Task: estimate the r2SCAN result for Os substituting for Fe (site 2 of 2) in FeSi2 in Cmce (1 in 8).
Answer: unit-cell parameter a 9.857 Å, unit-cell edge length b 7.766 Å, lattice parameter c 7.820 Å, mean dopant-site bond length (CN = 8) 2.440 Å and change in average atomic volume 2.087 %

Q: What does r2SCAN give for the (11-20) surface of Mg2HgZnTe4 in P3m1 (6.7 Å film)?
A: The surface energy γ is 0.27 J m-2.

Q: What does HSE06 give for the (0 0 1) facet of AgCu₃In in P-1, triclinic (12.1 Å thick)?
A: The workfunction is 4.24 eV.

Q: What does r²SCAN+SOC give for a neutral Zn vacancy in Sc2HfZn6 in P6/mmm (27-atom cell, from the pure elements)?
A: The E_form is 1.98 eV.

Task: estimate the r²SCAN+rVV10 result for a neutral Ti-on-Cr antisite (next to 3 C and 3 N) in Ti4Cr2C3N3 in P3m1 (48-atom cell, from the pure elements).
Answer: E_form -2.25 eV

Task: estimate the HSE06+D3 result for MoSSe in Pnnm, orthorhombic.
Answer: absorption edge at α = 10 μm⁻¹ 2.278 eV, reflectance at 589 nm 36.83 %, index of refraction n for 589 nm light 4.088, extinction coefficient k at 589 nm 0.033, index of refraction n for 193 nm light 2.522 and extinction coefficient k at 193 nm 2.493

Q: What does r2SCAN give for Sr₂NiCuAs₂ in P-6m2, hexagonal?
A: The unit-cell parameter a is 4.139 Å and the lattice parameter c is 8.867 Å.

Q: What does r2SCAN give for the (11-20) surface of PtAu3 in P-6m2 (7.0 Å film)?
A: The surface energy γ is 1.27 J m-2.

Q: What does PBEsol give for Sb substituting for Pt (site 1 of 2) in D024 TiPt3 in P63/mmc (1 in 24)?
A: The density of states within about 0.4 eV of the Fermi energy is 0.647 states/eV per atom.

Task: estimate the HSE12s+SOC result for the (11-20) facet of ordered Rb₀.₅Na₀.₅HgBr₃ in R-3, rhombohedral (10.7 Å thick) (remark: doubtful: the cells may differ in a second way, such as a distortion that only some of them made, so their differences needn't come from the stated change).
Answer: ionization potential (IP) 7.55 eV

Q: What does TM give for ordered Ga₁.₅Al₀.₅NP in P1, triclinic?
A: The calculated E_gap (HOMO-LUMO) is 0.000 eV.

Q: What does PET-OMat-S+D3(BJ) (machine-learned potential) give for Ti4Au4AlTl3 in P-43m?
A: The incompressibility is 110 GPa.

Task: estimate the r²SCAN+SOC result for In(Ag) in BaLa₃Ag₄ in P4/mmm, tetragonal (on 1 of 16 sublattice sites) (remark: doubtful: it includes the strain energy of another functional's geometry).
Answer: substitution energy E_sub -0.82 eV

Q: What does PET-OMat-S (machine-learned potential) give for CrTiSiN in R3m, rhombohedral?
A: The G_Hill is 23.42 GPa, the Young's modulus (Voigt–Reuss–Hill average) is 67.00 GPa, the elastic stiffness constant C11 is 215.4 GPa, the elastic stiffness constant C12 is 98.02 GPa, the elastic stiffness constant C13 is 142.1 GPa and the elastic stiffness constant C33 is 301.4 GPa.

Q: What does PBEsol give for the (1 0 0) facet of BeAg₂SnS₄ in I-42m, tetragonal (7.9 Å thick)?
A: The E_vac − E_CBM is 4.44 eV.

Q: What does HISS give for the (311) surface of MoO2 in Fm-3m (8.9 Å film)?
A: The ionization potential (IP) is 6.07 eV.